DFT results

| Compound | Symmetry | Theory | Remark | Result |
|---|---|---|---|---|
| Pd<sub>2</sub>YAl | P4/mmm | HSEsol | doubtful | electronic density of states near the Fermi level (within about 0.2 eV) 0.367 states/eV per atom; mean Fermi speed 7.107 10⁵ m/s |
| ordered Cd<sub>0.5</sub>Hg<sub>0.5</sub>MnTe<sub>2</sub> | P3m1 | AM05 | not the ground state | electronic density of states near the Fermi level (within about 0.2 eV) 0.033 states/eV per atom; spin polarization near the Fermi level 35.41 %; highest spin moment of any atom 4.337 μ_B |
| Hf<sub>3</sub>MgN | Pm-3m | LDA | - | electronic density of states near the Fermi level (within about 0.2 eV) 0.476 states/eV per atom; shear modulus (VRH average) 77.67 GPa; Young's modulus E in the Hill approximation 200.1 GPa; C11 271.9 GPa; C12 100.2 GPa; C44 72.64 GPa |
| V<sub>2</sub>Te | P4/nmm | LDA | - | electronic density of states near the Fermi level (within about 0.2 eV) 0.912 states/eV per atom |